Simulation summary

Task: estimate the HSE06 on r2SCAN+rVV10 geometries result for GaN:Zn,Nb (8.33 and 4.17 cat%, respectively), layered hexagonal structure with the layers fixed flat (no applied stress, one SQS realization with cell contents Ga42Zn4Nb2N48) (remark: not checked against measurements).
Answer: relative energy (wurtzite phase = 0) 413.2 meV per formula unit

Task: estimate the HSE06 on r2SCAN+rVV10 geometries result for layered hexagonal (held flat) AlN with Cr on 8.33% of the cation sites (stress-free, one quasi-random Al44Cr4N48 cell) (remark: not checked against measurements).
Answer: relative energy (wurtzite phase = 0) 144.7 meV per formula unit

Q: What does LDA give for Gd-doped rocksalt GaN with 4.17% of the cation sites substituted (no applied stress, one SQS realization with cell contents Ga46Gd2N48) (remark: the same calculation in r2SCAN+rVV10 missed its lab check)?
A: The relative energy (wurtzite phase = 0) is 811.1 meV per formula unit.

Q: What does PBEsol give for layered hexagonal (held flat) Al0.67Sc0.33N with Zn on 4.17% of the cation sites and Ti on 4.17% of the cation sites (stress-free, one quasi-random Al28Sc16Ti2Zn2N48 cell) (remark: not checked against measurements)?
A: The relative energy (wurtzite phase = 0) is 20.7 meV per formula unit.

Task: estimate the r2SCAN result for column-ordered In-substituted AlN (25% of cations, whole columns along c) in the layered hexagonal structure with the buckling fixed at zero (fully relaxed Al36In12N48 supercell) (remark: not checked against measurements).
Answer: relative energy (wurtzite phase = 0) 368.4 meV per formula unit

Q: What does LDA give for layered hexagonal (held flat) Al0.83Sc0.17N with Y on 12.5% of the cation sites (stress-free, one quasi-random Al34Sc8Y6N48 cell) (remark: not checked against measurements)?
A: The relative energy (wurtzite phase = 0) is 97.6 meV per formula unit.

Q: What does PBEsol give for AlN in the flat-layer P6_3/mmc-type hexagonal structure (planarity imposed), 33.3% of cation sites occupied by Nd (no applied stress, one SQS realization with cell contents Al32Nd16N48) (remark: not checked against measurements)?
A: The relative energy (wurtzite phase = 0) is 250.0 meV per formula unit.

Task: estimate the r2SCAN result for zinc blende Ga0.75Sc0.25N with La on 16.7% of the cation sites (stress-free, one quasi-random Ga28Sc12La8N48 cell) (remark: not checked against measurements).
Answer: relative energy (wurtzite phase = 0) 49.9 meV per formula unit

Q: What does LDA give for B-doped zinc-blende GaN (8.33% of cations replaced) (no applied stress, one SQS realization with cell contents Ga44B4N48) (remark: not checked against measurements)?
A: The relative energy (wurtzite phase = 0) is 8.7 meV per formula unit.

Q: What does r2SCAN give for Sc-doped rocksalt AlN with 27.1% of the cation sites substituted (no applied stress, one SQS realization with cell contents Al35Sc13N48) (remark: the same calculation in r2SCAN+rVV10 missed its lab check)?
A: The relative energy (wurtzite phase = 0) is 188.0 meV per formula unit.

Q: What does HSE06 on r2SCAN+rVV10 geometries give for Al0.83Sc0.17N in the flat-layer P6_3/mmc-type hexagonal structure (planarity imposed), 8.33% of cation sites occupied by Gd (no applied stress, one SQS realization with cell contents Al36Sc8Gd4N48) (remark: not checked against measurements)?
A: The relative energy (wurtzite phase = 0) is 167.1 meV per formula unit.

Task: estimate the r2SCAN result for AlN:Sc (layered hexagonal, planarity enforced, 33.3% of cation sites, adjacent (0001) planes filled sequentially) (fully relaxed Al32Sc16N48 supercell) (remark: not checked against measurements).
Answer: relative energy (wurtzite phase = 0) 79.6 meV per formula unit

Q: What does PBEsol give for AlN:Mg,Si (8.33 and 8.33 cat%, respectively), layered hexagonal structure with the layers fixed flat (no applied stress, one SQS realization with cell contents Al40Mg4Si4N48) (remark: not checked against measurements)?
A: The relative energy (wurtzite phase = 0) is 176.8 meV per formula unit.

Q: What does r2SCAN+rVV10 give for AlN:Zn,Ti (25 and 25 cat%, respectively), layered hexagonal structure with the layers fixed flat (no applied stress, one SQS realization with cell contents Al24Zn12Ti12N48) (remark: not checked against measurements)?
A: The relative energy (wurtzite phase = 0) is 113.1 meV per formula unit.

Q: What does r2SCAN give for layered hexagonal (held flat) GaN with Ca on 4.17% of the cation sites and Ta on 2.08% of the cation sites (stress-free, one quasi-random Ga45Ca2TaN48 cell) (remark: not checked against measurements)?
A: The relative energy (wurtzite phase = 0) is 432.5 meV per formula unit.

Q: What does r2SCAN+rVV10 give for Yb-doped rocksalt AlN with 4.17% of the cation sites substituted (no applied stress, one SQS realization with cell contents Al46Yb2N48) (remark: this method missed its lab check)?
A: The relative energy (wurtzite phase = 0) is 317.1 meV per formula unit.

Q: What does r2SCAN+rVV10 give for La-doped zinc-blende Al0.67Sc0.33N (8.33% of cations replaced) (no applied stress, one SQS realization with cell contents Al28Sc16La4N48) (remark: not checked against measurements)?
A: The relative energy (wurtzite phase = 0) is 120.6 meV per formula unit.

Task: estimate the HSE06 on r2SCAN+rVV10 geometries result for rock salt GaN with Lu on 25% of the cation sites (stress-free, one quasi-random Ga36Lu12N48 cell) (remark: the same calculation in r2SCAN+rVV10 missed its lab check).
Answer: relative energy (wurtzite phase = 0) 590.4 meV per formula unit

Q: What does LDA give for rock salt GaN with Sc on 45.8% of the cation sites (stress-free, one quasi-random Ga26Sc22N48 cell) (remark: the same calculation in r2SCAN+rVV10 missed its lab check)?
A: The relative energy (wurtzite phase = 0) is 147.7 meV per formula unit.

Q: What does r2SCAN give for Y-doped zinc-blende AlN (25% of cations replaced) (no applied stress, one SQS realization with cell contents Al36Y12N48) (remark: not checked against measurements)?
A: The relative energy (wurtzite phase = 0) is 117.0 meV per formula unit.

Task: estimate the HSE06 on r2SCAN+rVV10 geometries result for rocksalt AlN co-doped with 4.17% Mg on the cation sublattice and 4.17% O on the anion sublattice (no applied stress, one SQS realization with cell contents Al46Mg2N46O2) (remark: the same calculation in r2SCAN+rVV10 missed its lab check).
Answer: relative energy (wurtzite phase = 0) 268.1 meV per formula unit

Q: What does r2SCAN give for layered hexagonal (held flat) AlN with Er on 4.17% of the cation sites (stress-free, one quasi-random Al46Er2N48 cell) (remark: not checked against measurements)?
A: The relative energy (wurtzite phase = 0) is 229.9 meV per formula unit.

Q: What does HSE06 on r2SCAN+rVV10 geometries give for layered hexagonal (held flat) GaN with Er on 25% of the cation sites (stress-free, one quasi-random Ga36Er12N48 cell) (remark: not checked against measurements)?
A: The relative energy (wurtzite phase = 0) is 315.9 meV per formula unit.

Q: What does LDA give for AlN:Ca,Si (16.7 and 16.7 cat%, respectively), layered hexagonal structure with the layers fixed flat (no applied stress, one SQS realization with cell contents Al32Ca8Si8N48) (remark: not checked against measurements)?
A: The relative energy (wurtzite phase = 0) is 259.5 meV per formula unit.

Q: What does r2SCAN give for Y-doped rocksalt Al0.67Sc0.33N with 2.08% of the cation sites substituted (no applied stress, one SQS realization with cell contents Al31Sc16YN48) (remark: the same calculation in r2SCAN+rVV10 missed its lab check)?
A: The relative energy (wurtzite phase = 0) is 157.6 meV per formula unit.

Q: What does r2SCAN+rVV10 give for rock salt Al0.75Sc0.25N with Ga on 8.33% of the cation sites (stress-free, one quasi-random Al32Sc12Ga4N48 cell) (remark: this method missed its lab check)?
A: The relative energy (wurtzite phase = 0) is 201.5 meV per formula unit.

Q: What does PBEsol give for In-doped zinc-blende AlN (41.7% of cations replaced) (no applied stress, one SQS realization with cell contents Al28In20N48) (remark: not checked against measurements)?
A: The relative energy (wurtzite phase = 0) is 5.5 meV per formula unit.

Task: estimate the HSE06 on r2SCAN+rVV10 geometries result for Dy-doped zinc-blende AlN (16.7% of cations replaced) (no applied stress, one SQS realization with cell contents Al40Dy8N48) (remark: not checked against measurements).
Answer: relative energy (wurtzite phase = 0) 81.9 meV per formula unit

Task: estimate the PBEsol result for layered hexagonal (held flat) ZnO with Mg on 50% of the cation sites (stress-free, one quasi-random Zn24Mg24O48 cell) (remark: not checked against measurements).
Answer: relative energy (wurtzite phase = 0) 18.9 meV per formula unit

Q: What does PBEsol give for Zr-doped layered hexagonal AlN with charge-compensating cation vacancies (Zr on 18.8%, vacancies on 6.25% of cation sites), layers held flat (no applied stress, one SQS realization with cell contents Al36Zr9N48) (remark: not checked against measurements)?
A: The relative energy (wurtzite phase = 0) is 70.8 meV per formula unit.

Q: What does PBEsol give for Lu-doped rocksalt AlN with 25% of the cation sites substituted (no applied stress, one SQS realization with cell contents Al36Lu12N48) (remark: the same calculation in r2SCAN+rVV10 missed its lab check)?
A: The relative energy (wurtzite phase = 0) is 207.5 meV per formula unit.

Task: estimate the LDA result for zb-GaN:Zn,Ti with Zn on 8.33% and Ti on 8.33% of cation sites (no applied stress, one SQS realization with cell contents Ga40Zn4Ti4N48) (remark: not checked against measurements).
Answer: relative energy (wurtzite phase = 0) -3.7 meV per formula unit